Computed values

| Formula | Symmetry | Case | Functional | Result |
|---|---|---|---|---|
| AlGaIn2N4 | No. 8 | -0.5% biaxial strain parallel to (100) | PET-OMat-S (machine-learned potential) | strain energy 0.652 meV/atom; half-trace of the in-plane stress tensor (compression negative) -1.561 GPa |
| Cs2F4Hg | No. 139 | +1.5% biaxial strain parallel to (001) | WC | strain energy 1.210 meV/atom; half-trace of the in-plane stress tensor (compression negative) 0.603 GPa |
| Pd3Nb2S8 | Pbam | -2.25% biaxial strain in the (001) plane, other dimensions held | DFT (PBE) | strain energy 3.333 meV/atom; half-trace of the in-plane stress tensor (compression negative) -1.178 GPa |
| scandium aluminate | No. 8 | -0.75% biaxial strain parallel to (100) | DFT (PBEsol) | strain energy 0.898 meV/atom; half-trace of the in-plane stress tensor (compression negative) -1.512 GPa |
| ordered WGe0.5Si1.5 | No. 109 | uniaxial strain ε = -1% along [001] | DFT-LDA | strain energy 2.101 meV/atom; uniaxial stress (tension positive) -5.082 GPa |
| HfZrN2 | P4/mmm | +1% biaxial strain in the (001) plane | SevenNet-l3i5 (machine-learned potential) | strain energy 3.962 meV/atom; half-trace of the in-plane stress tensor (compression negative) 5.195 GPa |
| AlC2GeTi4 | No. 187 | -1.2% biaxial strain parallel to (0001) | PET-OMat-S (machine-learned potential) | strain energy 4.330 meV/atom; half-trace of the in-plane stress tensor (compression negative) -4.324 GPa |
| hexagonal tungsten(VI) oxide | No. 191 | uniaxial strain ε = +1.6% along [0001] | DFT (PBEsol) | strain energy 6.451 meV/atom; uniaxial stress (tension positive) 8.710 GPa |
| AlAsGaSb | No. 156 | uniaxial strain ε = +3.6% along [1-100] | DFT (PBE) | strain energy 8.365 meV/atom; uniaxial stress (tension positive) 2.826 GPa |
| AlGa5In2P8 | No. 156 | uniaxial strain ε = +2% along [1-100] | GFN1-xTB (tight binding) | strain energy 2.692 meV/atom; uniaxial stress (tension positive) 1.876 GPa |
| GeBiSbTe4 | R3m | -2% biaxial strain in the (0001) plane | rev-vdW-DF2 | strain energy 5.679 meV/atom; half-trace of the in-plane stress tensor (compression negative) -1.432 GPa |
| MgO3Zn2 | No. 156 | uniaxial strain ε = -3% along [1-100] | PET-OMAD-S+D3(BJ) (machine-learned potential) | strain energy 3.566 meV/atom; uniaxial stress (tension positive) -3.171 GPa |